First-principles data

Task: estimate the DFT (PBE) result for LaGdFeSi$_{2}$ [C2/m, No. 12].
Answer: atomic volume 20.9 Å³ per atom

Task: estimate the HSE06 hybrid DFT result for monoclinic O4 Pb1 Pt1 [P2$_{1}$/m].
Answer: theoretical energy band gap 1.82 eV

Task: estimate the r2SCAN meta-GGA result for ordered Cs$_{0.2}$K$_{0.8}$Br [I4/mmm, No. 139].
Answer: calculated density 2.91 g/cm^3 and atomization energy per atom 3.04 eV per atom

Task: estimate the r2SCAN meta-GGA result for Cs2SrF4 [I4/mmm].
Answer: calculated density 4.26 g/cm^3, decomposition energy ΔE$_{d}$ (compound minus competing phases) 19 meV/atom and atomization energy per atom 4.38 eV per atom

Task: estimate the r2SCAN+U+rVV10 result for Rb3Fe4Cl12 [R-3].
Answer: maximum local magnetic moment 4.01 Bohr magnetons, J$_{s}$ 0.00 T and energy by which FM order is favored over the best competing order -107 meV per magnetic atom

Task: estimate the r2SCAN+U result for Ba$_{2}$CrF$_{6}$ [I4/mmm, No. 139].
Answer: theoretical energy band gap 0.24 eV

Q: What does r2SCANh give for RbInH$_{2}$ [Cmcm, No. 63]?
A: The theoretical energy band gap is 1.61 eV.

Task: estimate the r2SCAN+rVV10 result for RbTi(CO$_{3}$)$_{2}$ [R$\bar{3}$m, No. 166].
Answer: calculated density 3.36 g/cm^3 and atomization energy per atom 5.92 eV per atom

Q: What does PBEsol with Hubbard-I f levels give for Eu(OH)2Cl [P21/m]?
A: The theoretical energy gap within Hubbard-I (either gapless or with a 4f level as a gap edge) is 3.2 eV.

Task: estimate the r2SCAN+rVV10 result for RbMn3AlO8 [R-3m].
Answer: theoretical min. direct gap 2.81 eV

Task: estimate the r2SCAN meta-GGA result for URhSi [Pnma] (no spin).
Answer: calculated density 12.33 g/cm^3, atomization energy per atom 5.92 eV per atom and D(E$_{F}$) 1.208 per eV per atom

Q: What does r2SCAN meta-GGA give for Cs$_{2}$Sn$_{2}$Se$_{2}$S$_{3}$ [P$\bar{4}$3m, No. 215]?
A: The optical dielectric constant calculated with r2SCAN is 3.43.